Ru2Rh3Pt2 (C2/m) was studied in PET-OMAD-S (machine-learned potential), where its average volume per atom equals 14 A^3/atom.

Within HISS, a (100)-oriented surface of Fr2WOCl5 (I4mm, #107) (10.7 Å film) is found to have a work function Φ of 4.9 eV.

La substituting for Y in Y2Rh3Ge (R-3m) (1 in 8) was studied in r2SCAN, where its substitution energy equals 0.3 eV.

Within mBEEF, a (001)-oriented surface of YFeAl4 (Pmma, #51) (13.3 Å film) is found to have a density of electronic states g(E) within roughly 0.2 eV on either side of the Fermi level of 0.528 states/eV per atom.

Within AM05, BaCaLa (P4/nmm) is found to have a density of electronic states g(E) within roughly 0.4 eV on either side of the Fermi level of 1.361 states/eV per atom.

Cl at the O position (4-fold site) in Mg2BiAsO6 (Cmcm, #63) (1 in 24) was studied in HSE06 (remark: doubtful), where its net magnetic moment of the simulation cell (spin only) equals 0.250 μ_B and its maximum site-projected spin moment equals 0.051 μ_B.

Within HSE06, the (10-10) surface of MgVN2 (R-3m) (6.7 Å film) is found to have a conduction band minimum below the vacuum level of 3.9 eV.

Ge substituting for Mg (4-fold site) in Mg3BN3 (P63/mmc) (1 in 24) was studied in LMBJ, where its calculated largest E_g near the Fermi energy equals 1.257 eV and its calculated E_LUMO − E_HOMO equals 1.257 eV.

Within HSE06, a neutral Se vacancy (site 2 of 2) in RbCrSe2 (R3m) (28-atom cell) is found to have a calculated E_LUMO − E_HOMO of 0.000 eV, a net magnetic moment of the simulation cell (spin only) of 23 μ_B and a maximum site-projected spin moment of 3.575 μ_B.

Within PBEsol, N substituting for O (next to 1 Mg, 2 Sn and 1 Zn) in MgZn3Sn2O8 (C2/m) (1 in 16) is found to have a substitution energy of 4.9 eV.

Within r²SCAN+SOC, Ag at the Pt position (next to 11 Pt and 1 Rh) in RhPt8 (I4/mmm, #139) (1 in 24) (remark: doubtful: the average over energy may be far from the value at the Fermi level itself, and can even change the other way) is found to have a density of electronic states g(E) within roughly 0.4 eV on either side of the Fermi level of 1.379 states/eV per atom.

LaVNiP2 (I-4m2, #119) was studied in r2SCAN, where its cell parameter a equals 3.851 Å, its unit-cell parameter c equals 11.73 Å, its volumetric mass density equals 5.928 g/cm3, its nearest-neighbor distance averaged over all atoms equals 2.487 Å and its shortest nearest-neighbor distance equals 2.313 Å.

A (100)-oriented surface of Zr6PdIn (I4/mmm, #139) (8.8 Å film) was studied in HSE06 (remark: doubtful: it includes the strain energy of another functional's geometry), where its surface energy σ equals 1.6 J m-2.

A (10-10)-oriented surface of hexagonal Na3P (P63/mmc, #194) (17.1 Å film) was studied in r2SCAN, where its work function Φ equals 3.0 eV.

A sheet of W2Mo3S9Se (Cm) (1 layer) was studied in TASK (remark: doubtful), where its E_vac − E_VBM equals 5.8 eV.

Within r2SCAN, a (10-11)-oriented surface of La4ZnAl2 (R-3m, #166) (8.9 Å film) is found to have a nearest-neighbor distance averaged over all atoms of 3.114 Å, an extent of the slab's atomic coordinates along the surface normal of 7.508 Å and a shortest nearest-neighbor distance of 3.084 Å.

Within LDA+SOC, Si at the W position in WO3 (P4/nmm, #129) (1 in 8) is found to have a calculated largest E_g near the Fermi energy of 0.809 eV and a calculated E_LUMO − E_HOMO of 0.000 eV. Experimentally, undoped WO3 (P21/c) has a band gap of 2.7 eV (indirect).

N at the O position in SrAgO2 (P4/mmm, #123) (1 in 16) was studied in optB88-vdW (remark: doubtful: it includes the strain energy of another functional's geometry), where its substitution energy equals 4.3 eV.

Within MACE-MPA-0 (machine-learned potential), Y5SbBi4 (I4/m) is found to have a G_Hill of 31.07 GPa, a polycrystalline Young's modulus (Hill) of 77.88 GPa, an elastic stiffness c11 of 112.3 GPa, an elastic stiffness c12 of 28.73 GPa, an elastic stiffness c13 of 17.04 GPa and an elastic stiffness c33 of 123.9 GPa.

A (101)-oriented surface of Ti4Rh5Al (P4/mmm, #123) (11.5 Å film) was studied in HSE06 (remark: doubtful: it includes the strain energy of another functional's geometry), where its surface energy σ equals 2.3 J m-2.

A (110)-oriented surface of cubic Li2S (4.0 Å film) was studied in HSE06@PBE, where its E_vac − E_VBM equals 5.9 eV.

Zr at the Sc position in ScMnRh2 (P4/mmm, #123) (1 in 8) was studied in MACE-MPA-0 (machine-learned potential), where its substitution energy equals 0.2 eV.

Within HSE06, In2AlF6 (C2/m, #12) is found to have a density of electronic states g(E) within roughly 0.4 eV on either side of the Fermi level of 0.047 states/eV per atom.

Within MS1, a (010)-oriented surface of TiCoP (Pnma, #62) (3.5 Å film) is found to have a density of electronic states g(E) within roughly 0.2 eV on either side of the Fermi level of 0.968 states/eV per atom.

Within r2SCAN, Pd3Ni5 (R-3m, #166) (remark: doubtful: it includes the strain energy of another functional's geometry) is found to have a heat of formation of 0.1 eV/atom.

Pd3Se (Cmcm) was studied in PET-MAD-S 1.6 (machine-learned potential), where its heat of formation equals -0.2 eV/atom.

Within r²SCAN+rVV10, a neutral Rh-on-Sc antisite in LaScRhSi2 (I-4m2, #119) (25-atom cell, from the pure elements) is found to have a formation energy E_f of -0.4 eV.

Within r2SCAN, a neutral Al-on-Ni antisite in MgRuNiAl (F-43m, #216) (32-atom cell) is found to have a density of electronic states g(E) within roughly 0.4 eV on either side of the Fermi level of 0.312 states/eV per atom.

A (010)-oriented surface of Sc2Te3 (Immm, #71) (8.7 Å film) was studied in r2SCAN, where its conduction band minimum below the vacuum level equals 4.3 eV.

A (001)-oriented surface of Mo4AlS8 (I-4m2, #119) (9.7 Å film) was studied in LDA (remark: doubtful), where its work function Φ equals 5.2 eV.

Se at the P position in BaCu4P2 (C2/m, #12) (1 in 10) was studied in r²SCAN-L (remark: doubtful: it includes the strain energy of another functional's geometry), where its substitution energy equals -0.3 eV.

ScNbCo4 (F-43m, #216) was studied in SG4, where its density of electronic states g(E) within roughly 0.4 eV on either side of the Fermi level equals 1.280 states/eV per atom.